Computed values

According to G0W0@r2SCAN (with r2SCAN's spin-orbit coupling added), zinc-blende MgSe (space group F-43m) has a calculated direct QP gap (G₀W₀+SOC) of 4.51 eV and a calculated difference between the direct and fundamental band gaps (G0W0+SOC) of 0.00 eV.

According to DFT-r2SCAN, a B_i center in Zr8CO3 (space group C2/m) has a binding energy of an extra boron atom to the host lattice of 0.95 eV, an excess volume of the cell with one added B atom over the pristine cell of 4.9 Å^3 and a M_tot(host cell + one B atom) − M_tot(host cell) of 0.00 μB.